{"formula": "Cu3Pd", "sg": "I4/mmm, No. 139", "xc": "WC", "density of states within about 0.2 eV of the Fermi level [states/eV per atom]": 0.338, "mean Fermi velocity [10⁵ m/s]": 7.762}
{"formula": "3R-MoS2", "case": "+3% uniaxial strain along [11-20]", "xc": "rev-vdW-DF2", "lowest optical phonon at the zone centre (negative if imaginary) [cm⁻¹]": 276.1}
{"formula": "Zn2CuHf3", "sg": "P4/mmm, No. 123", "xc": "HSE06 hybrid DFT", "remark": "without LO-TO splitting", "top optical phonon [cm⁻¹]": 172}
{"formula": "Zr2W2S7Se", "sg": "P3m1, No. 156", "case": "on the lattice of W2Mo2S7Se", "xc": "HISS+SOC", "calculated band gap [eV]": 0.00}
{"formula": "AlRbSi", "sg": "P63/mmc, No. 194", "xc": "r2SCAN meta-GGA", "hole mass (harmonic mean over directions) [m_e]": 0.249}
{"formula": "SrBaI3Cl", "sg": "R3m, No. 160", "xc": "SevenNet-l3i5 (machine-learned potential)", "volume [Å³ per atom]": 43.5}
{"formula": "Y2TeSeF2", "sg": "C2/m", "case": "+1% biaxial strain in the (010) plane, other dimensions held", "xc": "r2SCAN meta-GGA", "energy relative to the unstrained cell [meV/atom]": 2.280, "mean in-plane stress, positive in tension [GPa]": 1.571}
{"formula": "K4Cu4SeS3", "sg": "Imm2", "case": "+1.2% biaxial strain in the (010) plane", "xc": "HSE06 hybrid DFT", "lattice constant a [Å]": 4.101, "lattice constant b [Å]": 18.98, "lattice constant c [Å]": 7.112, "density [g/cm³]": 3.513, "mean distance to the nearest neighbour [Å]": 2.672, "shortest distance from Cu to its first shell of neighbours [Å]": 2.283}
{"formula": "CdBa2F6", "sg": "P-3m1, No. 164", "xc": "r2SCAN meta-GGA", "remark": "without LO-TO splitting", "top optical phonon [cm⁻¹]": 443}
{"formula": "KLiCdS2", "sg": "P3m1", "xc": "DFT-LDA", "energy of formation [eV per atom]": -1.15}
{"formula": "CdCN2", "sg": "R-3m, No. 166", "case": "+1.5% uniaxial strain along [11-20], other dimensions held", "xc": "optB86b-vdW", "energy relative to the unstrained cell [meV/atom]": 0.727, "uniaxial stress, positive in tension [GPa]": 1.672}
{"formula": "AlGa3N3P", "sg": "P3m1, No. 156", "xc": "GGA-PBEsol", "volume [Å³ per atom]": 13.0}